DFT results

Task: estimate the HSE result for an orthorhombic YNiAl2(100) slab (Cmmm, no. 65) (thickness t = 4.2 Å).
Answer: density of states within about 0.2 eV of the Fermi level 0.676 states/eV per atom

Task: estimate the vdW-DF2 result for a trigonal MgYNi2Ga2(10-10) slab (P-3m1, no. 164) (thickness t = 3.6 Å).
Answer: density of states within about 0.2 eV of the Fermi level 0.749 states/eV per atom

Task: estimate the v2-sregTM result for a two-dimensional (2D) nanosheet of rhombohedral InBi2Se4 (R-3m, no. 166) (1-layer).
Answer: density of states within about 0.2 eV of the Fermi level 0.679 states/eV per atom

Q: What does r2SCAN+rVV10 give for a tetragonal Ir4Rh4Ni(110) slab (I4/mmm, no. 139) (thickness t = 11.3 Å)?
A: The density of states within about 0.2 eV of the Fermi level is 1.221 states/eV per atom.